CaK2Se2 in P-3m1, No. 164, under biaxial strain of +1.6% in the (10-10) plane, other dimensions fixed by MS0 → effective mass of electrons 0.30 m_e
Sr2SnS3 in C2/c by PBEsol+D3 (remark: doubtful) → effective mass of electrons 0.64 m_e
Ge3Cl8 in F-43c, at 2 GPa by HSE06+D3(BJ) → effective mass of electrons 0.98 m_e
Ba3SrTa2O9 in P63/m, No. 176, +0.8% isotropic strain within the (0001) plane by PBEsol → effective mass of electrons 1.26 m_e
BaCaAl4Se4Te4 in C222, No. 21 by EV93 → effective mass of electrons 0.47 m_e
Ca4NiSe6 in R-3c, No. 167 by r2SCAN (remark: doubtful: the gap is so narrow that the bands may be inverted) → effective mass of electrons 0.23 m_e
AgF2H in R-3m, No. 166, under biaxial strain of +2% in the (0001) plane, other dimensions fixed by rSCAN → effective mass of electrons 0.57 m_e
Al3N2As in Cmc21, No. 36, under biaxial strain of +2.25% in the (001) plane, other dimensions fixed by TM → effective mass of electrons 0.34 m_e
C20F14N4 in P-1, No. 2, 3 GPa by r2SCAN+D3(BJ) (remark: doubtful) → effective mass of electrons 3.19 m_e
SnSc2Te4 in I-4m2, No. 119 by vdW-DF-cx (remark: doubtful: the gap is so narrow that the bands may be inverted) → effective mass of electrons 0.43 m_e
KAu2P in I-42d, No. 122 by TPSS (remark: doubtful) → effective mass of electrons 0.14 m_e
Ar in Fm-3m, No. 225, 4 GPa by mTASK → effective mass of electrons 0.52 m_e; vs expt.: Ar (solid, Fm-3m) at ambient pressure: electron mass = 0.5 m_e (from Wannier series of Xe impurity, impurity exciton spectra)